Computed values

At the HSE06 with spin-orbit coupling level, RbZnSb (space group P6₃/mmc) shows a valley splitting energy at the top of the valence band with the HSE06 hybrid functional of 0.000 meV.
According to HSE06 with spin-orbit coupling, Tl₂HgSnSe₄ (space group I-42m) has a valley splitting energy at the top of the valence band with the HSE06 hybrid functional of 0.000 meV.
According to HSE06 with spin-orbit coupling, Li₂Te (space group P-43m) has a valley splitting energy at the top of the valence band with the HSE06 hybrid functional of 0.000 meV.